{"formula": "rutile-type PdF2", "sg": "P42/mnm", "case": "at 300 K", "xc": "r2SCAN", "50% quantile of the κL-weighted phonon frequency distribution [cm⁻¹]": 69, "90% quantile of the κL-weighted phonon frequency distribution [cm⁻¹]": 147}
{"formula": "Ca5P3F", "sg": "P6_3/mcm", "xc": "r2SCAN", "calculated bandgap energy [eV]": 1.01}
{"formula": "Zn2GeSiN4", "sg": "I-42m", "xc": "r2SCAN", "F_vib(50 K) [meV/atom]": 85, "F_vib(100 K) [meV/atom]": 84, "F_vib(200 K) [meV/atom]": 78, "F_vib(298 K) [meV/atom]": 65, "F_vib(600 K) [meV/atom]": -5, "F_vib(1000 K) [meV/atom]": -150}
{"formula": "γ-CaSO4", "sg": "P6_422", "case": "n-type conduction", "xc": "HSE06 + SOC", "Seebeck coefficient S at T = 900 K and doping concentration 1e+18 cm⁻³ [uV/K]": -578, "Seebeck coefficient S at T = 900 K and doping concentration 1e+19 cm⁻³ [uV/K]": -380, "Seebeck coefficient S at T = 900 K and doping concentration 1e+20 cm⁻³ [uV/K]": -192, "Seebeck coefficient S at T = 900 K and doping concentration 1e+21 cm⁻³ [uV/K]": -63}
{"formula": "MgFeGe2O6", "sg": "C2/c", "xc": "r²SCAN+U", "remark": "without LO-TO splitting", "top zone-centre optical mode [cm⁻¹]": 840}
{"formula": "BaYAgSe2S", "sg": "Cmcm", "case": "electrons", "xc": "r²SCAN + SOC", "Seebeck coefficient S at T = 300 K and doping concentration 1e+18 cm⁻³ [uV/K]": -441, "Seebeck coefficient S at T = 300 K and doping concentration 1e+19 cm⁻³ [uV/K]": -248, "Seebeck coefficient S at T = 300 K and doping concentration 1e+20 cm⁻³ [uV/K]": -91, "Seebeck coefficient S at T = 300 K and doping concentration 1e+21 cm⁻³ [uV/K]": -25}
{"formula": "Ca2Sb2O2Se3", "sg": "C2/m", "case": "holes", "xc": "r²SCAN + SOC", "remark": "The undoped crystal's own electrons and holes change the coefficient by 10 μV/K or more up to 10¹⁸ per cm³ at 600 K and up to 10¹⁹ at 900 K, and the second set's often at heavier doping and lower temperature too. Those values hang on the gap, and on giving electrons and holes the same relaxation time. r2SCAN usually makes a gap too narrow. HSE06 gives these bands a gap of 0.63 eV", "peak τ-scaled power factor σS²/τ at 300 K [×10¹⁰ W/(m K² s)]": 5.6, "peak τ-scaled power factor σS²/τ at 600 K [×10¹⁰ W/(m K² s)]": 19, "peak τ-scaled power factor σS²/τ at 900 K [×10¹⁰ W/(m K² s)]": 37}
{"formula": "rhombohedral Ca3SiO5", "sg": "R3m", "case": "holes", "xc": "r²SCAN + SOC", "Seebeck coefficient S at T = 300 K and doping concentration 1e+18 cm⁻³ [uV/K]": 700, "Seebeck coefficient S at T = 300 K and doping concentration 1e+19 cm⁻³ [uV/K]": 501, "Seebeck coefficient S at T = 300 K and doping concentration 1e+20 cm⁻³ [uV/K]": 304, "Seebeck coefficient S at T = 300 K and doping concentration 1e+21 cm⁻³ [uV/K]": 112}
{"formula": "orthorhombic Ca2Si", "sg": "Pnma", "case": "at 300 K", "xc": "r2SCAN", "cubic anharmonicity of the forces at classical thermal amplitudes as a percentage of the harmonic term": 18, "percentage contribution of four-phonon processes to the scattering of heat-carrying phonons": 7, "coherence contribution to lattice thermal conductivity in percent": 12}
{"formula": "TaVO4", "sg": "P2/c", "case": "T = 600 K", "xc": "r²SCAN+U", "50% quantile of the κL-weighted phonon frequency distribution [cm⁻¹]": 70, "90% quantile of the κL-weighted phonon frequency distribution [cm⁻¹]": 288}
{"formula": "Ca3(BH4)3(BO3)", "sg": "Cmc2_1", "case": "hole carriers", "xc": "HSE06 + SOC", "Seebeck coefficient S at T = 300 K and doping concentration 1e+18 cm⁻³ [uV/K]": 637, "Seebeck coefficient S at T = 300 K and doping concentration 1e+19 cm⁻³ [uV/K]": 439, "Seebeck coefficient S at T = 300 K and doping concentration 1e+20 cm⁻³ [uV/K]": 246, "Seebeck coefficient S at T = 300 K and doping concentration 1e+21 cm⁻³ [uV/K]": 83}
{"formula": "Ba2Cu2Cd2S5", "sg": "C2/m", "case": "T = 300 K", "xc": "r2SCAN", "v_median of heat carriers along the axis of largest κ [km/s]": 1.4, "median relaxation time of heat-carrying phonons along the highest-κ direction [ps]": 6.2}